First-principles data

r²SCAN predicts that an O atom (bonded to 3 In and 1 Zn; 3.03 Å from the defect) at an O vacancy holding one H (charge -1; as H on metal; the missing O was bonded to 3 In; nearest metals In at 1.8 Å, In at 2.0 Å, In at 2.5 Å, Zn at 2.6 Å and In at 3.6 Å) in amorphous In-Ga-Zn oxide (In:Ga:Zn = 3:1:1) (remark: such values missed their lab check; a learned potential made the glass; metals trap two of the electrons, and in HSE06 such forms are almost never as stable as charge +1) has a ¹⁷O quadrupole coupling C_Q (eQV_zz/h) of 2.07 MHz and an EFG asymmetry parameter η of 0.83.
r²SCAN gives an O atom (of a hydroxyl; neighbours In at 2.15 Å (which has 6 O), In at 2.25 Å (6 O), In at 2.51 Å (6 O); H at 0.991 Å; 0.99 Å from the defect) at interstitial H (charge +1; as a hydroxyl; nearest metals In at 2.5 Å, In at 2.7 Å, Ga at 2.7 Å, Ga at 2.9 Å and In at 3.1 Å) in InGaZnO4 (amorphous) (remark: not checked against measurements; a learned potential made the glass; without the cell's charged background, about 0.2 eV higher per unit of positive charge; with the core hole its sign may differ) an initial-state contribution to the O 1s binding energy shift from the average over O atoms in the defect-free film of 0.98 eV and an initial-state contribution to the O 1s binding energy shift, referenced to the same atom with no defect present of 1.53 eV.
PBE0-D3(BJ)/SMD//B3LYP-D4 predicts that the rupture of the Si–F bond on acid (H3O⁺) hydrolysis of Si(OH)F2-F in water (3 additional explicit H₂O, etchant at 1 mol L⁻¹, associative reaction path) (remark: this method missed its lab check; probably too high, as the hydronium must stay beside the bond) has a free energy of activation ΔG_act (25 °C, max. rise from reactants or any prior minimum) of 75.8 kJ mol⁻¹ and a log10 of the reaction rate per bond in 1/s from the Eyring equation at 25 °C with 1 M etchant of -0.5.
rev-vdW-DF2 gives the surface dissociation step Al(CH2CHCH2)Cl2* + * → Al(CH2CHCH2)Cl* + Cl* on Al/Ir-terminated IrAl(110) an Al-Cl separation at the saddle point for the dissociating bond of 3.29 Å, a magnitude of the TS imaginary frequency with the slab atoms held fixed of 46 1/cm, a Bader charge on the adsorbate in the transition state (net) of -0.11 e and a ZPE(TS) − ZPE(reactant state) of -0.01 eV.
rev-vdW-DF2 gives MoO2(CH3C(O)CC(CH3)O)(acac) adsorbed on Mo(110) (acac: acetylacetonate) (remark: this method missed its lab check; close to its periodic image, so may depend on the cell's size) a formation energy relative to Mo(s), CH4(g), H2O(g) and H2(g) of 3.82 eV.
DD-PBE0 on HSE06 geometries gives the vacancy-H pair (V_O–H_i) in monoclinic ZrO2 (charge -2, spin 1/2, on the O site with 4 Zr at a mean 2.21 Å, about C1 symmetry, nucleus: Zr with 6 O at 2.08 to 2.27 Å, 3.44 Å from the atom with the most spin) a local spin population from Voronoi analysis of 0.125 electrons.
HSE06-D3(BJ)//r²SCAN+rVV10 gives tetrakis(dimethylamido)hafnium adsorbed on a full inhibitor layer of butyltrihydroxysilane (bound by Si(nBu)(OH)3 + NH2* → SiC4H11O3* + NH3; 3.4 per nm²) on amorphous Si3N4 with 4.3 NH2 and 4.3 NH per nm² (1.16 nm² cell) (remark: not checked against measurements; one patch of a glass that a learned potential made; the slab has a lower form) a molecular ΔE_ads (negative for binding) of -0.78 eV.
HSE06 gives an Au interstitial defect (Au_i) in monoclinic HfO2 (No. 14) (remark: a lower state may be missing; spin-orbit coupling matters here, and is left out; the carriers may be the host's own; less sure for a partly filled d or f shell; the host's gap may be too narrow; this method missed its lab check) an E(+1/+3) - E_VBM of 2.11 eV, an E_CBM - E(+1/+3) of 3.58 eV, an E(-1/+1) - E_VBM of 3.86 eV and an E_CBM - E(-1/+1) of 1.83 eV.
B2GP-PLYP-D3(BJ)//ωB97X-D3(BJ) predicts that the gas-phase dissociative ionization e⁻ + SnH3I → SnH2I⁺ + H + 2 e⁻ (remark: not checked against measurements) has a reaction threshold energy from thermochemistry at 0 K of 10.50 eV.
B2GP-PLYP-D3(BJ)//ωB97X-D3(BJ) gives the gas-phase DEA channel SiH2(thf) + e⁻ → SiH2⁻ + THF (thf: tetrahydrofuran) (remark: not checked against measurements) a reaction threshold energy from thermochemistry at 0 K of -0.06 eV.
rev-vdW-DF2 predicts that the (1 0 1) surface of tetragonal Mo5Si3 (No. 140) (outer planes as cut: Mo/Mo/Si/Mo at depths of 0.0/0.7/1.1/1.3 Å, axes: 9.7 × 9.7 × 4.9 Å) (remark: not checked against measurements) has a surface energy σ (at mid-range chemical potentials) of 2.80 J m-2, a surface energy σ (Si-poor limit) of 2.78 J m-2 and a surface energy σ (Si-rich limit) of 2.81 J m-2.
transition-state theory on rev-vdW-DF2//r²SCAN+rVV10 gives the reaction C3H9Si* + NH3 → C3H11NSi + H* at a full inhibitor layer of (dimethylamino)trimethylsilane (bound by SiMe3(NMe2) + H* → SiC3H9* + C2H7N; 0.7 per nm²) on methylated a-SiO2 representing SiOCH, with surface densities of 2.8 nm⁻² for Si-CH3 and 1.4 nm⁻² for OH (A = 1.45 nm², P = 10 Pa) (remark: r2SCAN+rVV10 missed its lab check on layers' densities and losses; one patch of a glass that a learned potential made; the slab may have a lower form) a lg(r_net / s⁻¹) per site, competing pathways excluded, T = 150 °C of -12.5, a lg(r_net / s⁻¹) per site, competing pathways excluded, T = 250 °C of -10.1, a lg(r_net / s⁻¹) per site, competing pathways excluded, T = 350 °C of -8.4 and a lg(r_net / s⁻¹) per site, competing pathways excluded, T = 450 °C of -7.2.
transition-state theory on PBE0-D3(BJ) gives the gas-phase reaction Bi(NHMe)3 → BiH(NHMe)2 + HN=CH2 (remark: not checked against measurements) a common logarithm of the unimolecular rate coefficient in the high-pressure limit (s⁻¹), 200 °C of -6.0, a common logarithm of the unimolecular rate coefficient in the high-pressure limit (s⁻¹), 300 °C of -2.7 and a common logarithm of the unimolecular rate coefficient in the high-pressure limit (s⁻¹), 400 °C of -0.3.
PBEsol with a finer k-mesh on r²SCAN+rVV10 geometries gives a ferroelectric orthorhombic (Pca2_1) HfO2 (001) film sandwiched between short-circuited SrO-terminated SrVO3(001) electrodes (8 cation planes thick, cubic perovskite SrVO3 strained to fit the film, abrupt single-domain model, polarization counted from cubic fluorite) (remark: the same calculation in HSE06 missed its lab check; the electrode is strained by up to 7.2%; sensitive to spin) an electron Schottky barrier height with polarization pointing away from the interface of 1.80 eV, an electron barrier height for polarization directed toward the interface of 2.30 eV, a Schottky barrier for holes ΦBp (P away from the contact) of 2.64 eV and a hole injection barrier at the electrode to which the polarization points of 2.14 eV.
r²SCAN gives interstitial H in amorphous In-Ga-Zn oxide (In:Ga:Zn = 1:3:2) (charge -1, with H bonded to Zn at 1.82 Å, In at 1.96 Å, Zn at 2.00 Å, and 2.63 Å from the nearest O) (remark: a learned potential made the glass; this method's wavenumbers just missed their lab check) a highest H vibrational frequency in the harmonic approximation of 1256 1/cm and a Bader atomic charge of H of -0.49 e.
ωB97X-D3(BJ) gives gaseous CF3CH=CHCF3⁺ (doublet, cation of: (E)-1,1,1,4,4,4-hexafluoro-2-butene) a Hirshfeld q_min(F) of -0.02 e, a most positive Hirshfeld charge on a single F atom of -0.01 e, a Hirshfeld charge on each C atom that bears no H of 0.26 e, a q_Hirshfeld per CH group of 0.29 e, a lowest Hirshfeld spin population on a single F atom of 0.00 and a max. Hirshfeld spin on any one F atom of 0.05.
r²SCAN+rVV10 predicts that the reaction [C4H12NSi]* + Mo(CO)6 → [C4H12NSi]Mo(CO)5* + CO at a full inhibitor layer of bis(dimethylamino)dimethylsilane (bound by SiMe2(NMe2)2 + H* → SiC4H12N* + C2H7N; 1.8 per nm²) on a-Al2O3 (7.2 OH/nm²) (1.11 nm² supercell) (remark: an unconfirmed saddle; one patch of a glass that a learned potential made; the slab has a lower form) has a reacting Mo–N bond distance at the saddle point of 3.02 Å and a reacting Mo–C bond distance at the saddle point of 2.82 Å.
LDA gives Li+In co-substituted rocksalt ZnO (cation-site fractions: 4.17% Li, 4.17% In) (cell and ions relaxed to zero stress, single Zn44Li2In2O48 SQS cell) (remark: not checked against measurements) a lattice parameter a of 4.226 Å.
optB88-vdW//rev-vdW-DF2 gives the surface dissociation step CH3CO* + * → CH3C* + O* on Al/Rh-terminated RhAl(110) (remark: not checked against measurements) a surface reaction energy ΔE, each adsorbate in its own cell of 0.06 eV.
r²SCAN+SOC gives hexagonal WC (P-6m2) (r2SCAN structure) a G/A (ballistic) across (0001) of 0.204 ×10¹⁵ S/m², a G/A (ballistic) across (10-10) of 0.237 ×10¹⁵ S/m², a G/A (ballistic) across (11-20) of 0.237 ×10¹⁵ S/m² and a G/A (ballistic) across (10-11) of 0.242 ×10¹⁵ S/m².
RPBE//r²SCAN+rVV10 predicts that the reaction NMe3 → C3H8N* + H* (by C-H scission; NMe3 = trimethylamine) on clean Ru(0001) (1.01 nm² supercell) (remark: not checked against measurements) has a reaction energy from the separated reactants to the adsorbed products, with the surface annealed of -0.16 eV.
ωB97M-V//ωB97X-D3(BJ) predicts that the gas-phase dissociation Ir(Me-amd)(CO)2⁻ → Ir(Me-amd)(CO)⁻ (rearranged) + CO (Me-amd: N,N'-dimethylacetamidinato) (remark: not checked against measurements) has a dissociation energy D_0 of 1.43 eV.
HISS gives interstitial O in non-crystalline Ga-Zn oxide of metal ratio Ga:Zn = 2:1 (at a site where it rests at charge 0 as a peroxide ion, with O bonded to Ga at 1.94 Å, Ga at 1.96 Å, and O bonded to Ga at 1.89 Å, Zn at 2.33 Å, Fermi level at the conduction band minimum, against ½O2) (remark: a learned potential made the glass; not checked against measurements, and a related check on crystals missed; a single hole may be bound too weakly; one site in one model) an E_form, charge state -1 of -1.21 eV.
PBEsol ΔSCF on r²SCAN+rVV10 geometries gives an N atom (bonded to 2 H and N, and to Si of the surface) of intact adsorbed N2H4 on F-covered Si(100)-p(2×1) with all dimers doubly occupied (one F per dimer Si) (areal coverage of 0.85 per square nanometer) (remark: not checked against measurements) a N 1s core-electron binding energy shift (ΔCEBE) relative to N bound to 2 H and N in an isolated N2H4 molecule of 1.12 eV.